DFT results

- gas-phase reaction CoMe(CO)4 → Co(CO)4 + Me: PBE0-D3(BJ) bond dissociation enthalpy at 298 K 157.7 kJ mol⁻¹, reaction entropy at 298 K and 1 bar 173 J/(mol K)
- restructured amorphous Al₂O₃ bearing OH groups, of which 5.4 per nm² have been replaced with fluorine, 1.11 nm² surface cell: r2SCAN+rVV10 (remark: a rebuilt layer, which a real surface needn't reach; one patch of a glass that a learned potential made) mean net atomic charge (Bader) before modification, surface Al that gains 1 added F neighbors 2.58 e, average Bader charge on surface Al atoms with 1 added F, after surface modification 2.59 e, mean Al–O back-bond length before modification, for back bonds that stay intact, surface Al bonded to 1 of the added F 1.832 Å, dbb(Al–O), mean over intact back bonds, after modification, surface Al bonded to 1 added F 1.819 Å
- isolated neutral Zn–Mo atom pair, head-on approach along the lowest potential curve found, at the stated c.m. energy: scalar-relativistic LDA (remark: not checked against measurements) closest-approach distance at 1000 eV 0.608 Å, closest-approach distance at 3000 eV 0.4321 Å
- CH₃C(C)CHC(CH₃)CHO* on Ru(0001): rev-vdW-DF2 net Bader charge of the adsorbate -1.06 e, work-function difference between the surface with and without the adsorbate, one adsorbate per 1.02 nm² -0.93 eV, largest harmonic frequency of the adsorbed species 3003 cm⁻¹
- monoclinic HfO2 (P21/c), Tc dopant on a Hf site, net magnetization 3 μB (q = 0), 2 μB (q = -1): HISS ΔQ (0/-1) 1.44 amu^½ Å, maximum displacement of any atom between the q = 0 and q = -1 geometries 0.12 Å
- gaseous InMe(CF3)⁻, singlet, anion of: methyl(trifluoromethyl)indium: ωB97X-D3(BJ) Hirshfeld charge on In -0.08 e, Hirshfeld charge of the methyl ligand -0.39 e, trifluoromethyl group charge (Hirshfeld) -0.53 e
- W2C (P-31m), Cu migration by the interstitial mechanism: r²SCAN (remark: not checked against measurements) activation energy for migration within the (001) plane 1.87 eV, upper limit on the migration energy for diffusion in all three dimensions 2.95 eV, solution energy at the highest saddle point, relative to bulk Cu 5.24 eV
- gaseous OsOF2⁻, anion of: difluorooxoosmium: ωB97M-V//ωB97X-D3(BJ) spin multiplicity of the ground state 2
- clean Si-Co-Si trilayer-terminated CoSi₂(111), N atom (bonded to N, and to Si and Co of the surface) of intact adsorbed N2O, 0.91 nm⁻² coverage: RPBE ΔSCF on r2SCAN+rVV10 geometries (remark: not checked against measurements; at best metastable, as a reacted form is lower) N 1s XPS chemical shift referenced to N bonded to N in gas-phase N₂O, with the work function of the surface without adsorbate added -4.70 eV
- perovskite SrHfO3 with 1 N for O and 1 F for O in 8 formula units, lowest arrangement found, stress-free, space group P1, pseudocubic axes a ≤ b ≤ c: LDA (remark: not checked against measurements; includes local shifts around the defects) mean Hf polar displacement along the a axis 0.009 Å, average polar shift of Hf in the b direction 0.008 Å, avg. Hf polar shift ∥ c 0.001 Å, P_ionic from formal oxidation states 1.6 μC/cm²
- O interstitial in amorphous In-Ga-Zn-O (In:Ga:Zn = 2:3:1), at a site where it rests at charge 0 as a peroxide ion, with O bonded to In at 2.13 Å, In at 2.19 Å, and O bonded to Ga at 2.00 Å, Zn at 2.01 Å, Fermi level at the conduction band minimum, against ½O2: HSE06 (relaxed in HSE06) (remark: a learned potential made the glass; not checked against measurements, and a related check on crystals missed; one site in one model) energy required to form the defect in charge state 0 0.98 eV, energy required to form the defect in charge state -1 0.87 eV, energy required to form the defect in charge state -2 -0.74 eV
- HfSiO₄ (I4₁/amd, tetragonal), silicon on the hafnium site (Si_Hf), defect charge of 0: r²SCAN (remark: such values missed their lab check; the frozen core may make Si's shifts 10 to 20% too large) initial-state Si 2p core-level binding energy shift relative to the pristine crystal for an atom 0.0 Å from the defect center 2.86 eV, initial-state Si 2p core-level binding energy shift relative to the pristine crystal for an atom 2.6 Å from the defect center 0.45 eV, Si 2p binding-energy shift from the defect-free crystal in the initial-state approximation (average of 2 atoms 3.2 Å from the defect center) 0.34 eV, initial-state Si 2p core-level binding energy shift relative to the pristine crystal for an atom 3.5 Å from the defect center 0.53 eV, initial-state Si 2p core-level binding energy shift relative to the pristine crystal for an atom 3.6 Å from the defect center -0.64 eV
- InGaZnO₄ (P2/m, monoclinic), defect pair of interstitial hydrogen and an oxygen monovacancy (Hᵢ–V_O), ordered cation arrangement, at the O site with 1 Ga and 3 In nearest neighbours, mean distance 2.15 Å, net magnetization 0 μB in charge state +3 and 1 μB in charge state +2, metastable structure in charge state +2: HSE06 (remark: one charge is never the lowest (negative U); the pair isn't bound at some charges; an unsure charge correction; such barriers missed their lab check, and real ones can be far lower) classical activation energy for hole capture at charge +2, from the CC diagram 0.76 eV
- bare TiN(100) versus amorphous SiO₂ with 4.1 OH per nm², initial uptake of bis(ethylbenzene)molybdenum after the inhibitor butanal (100 Pa; a layer with a one-molecule gap in each cell wherever it stays), at 10 Pa precursor: transition-state theory on optB88-vdW//r2SCAN+rVV10 (no better than guessing on published processes) (remark: r2SCAN+rVV10 missed its lab check on sticking probabilities; first steps on ideal surfaces, not a film's selectivity; one patch of a glass that a learned potential made; the limits are for a further step that takes 1 s or no time; the slab has a lower form; this approach missed its lab check on selectivity; uptake on SiO2 is rough; uptake on TiN(100) is rough) lower-bound estimate of the decadic logarithm of the uptake-rate ratio of TiN(100) to SiO₂ at 150 °C -16.1, lower-bound estimate of the decadic logarithm of the uptake-rate ratio of TiN(100) to SiO₂ at 250 °C -11.5, lower-bound estimate of the decadic logarithm of the uptake-rate ratio of TiN(100) to SiO₂ at 350 °C -9.2, upper limit of lg(R_TiN(100)/R_SiO₂) at T = 150 °C -12.9, upper limit of lg(R_TiN(100)/R_SiO₂) at T = 250 °C -7.2, upper limit of lg(R_TiN(100)/R_SiO₂) at T = 350 °C -3.3
- lone Mo atom on free-standing graphene with a N–O alternately co-doped double vacancy (4 rim atoms substituted), at its most stable site: r2SCAN+rVV10 (remark: a lower state that displaces an atom of the sheet isn't counted) perpendicular distance from the mid-plane of the sheet 0.18 Å, net Bader charge of Mo 1.66 e, Hirshfeld spin moment of Mo 1.81 Bohr magnetons, total magnetic moment 2 Bohr magnetons, d_min(Mo–O) 1.98 Å, d_min(Mo–C) 2.01 Å
- Nb_Mo in free-standing monolayer MoSi₂N₄: rev-vdW-DF2 (remark: such values missed their lab check) (0/-1) charge transition level above the VBM 0.44 eV, (0/-1) charge transition level below the CBM 1.32 eV, (0/-1) charge transition level relative to the vacuum level -5.14 eV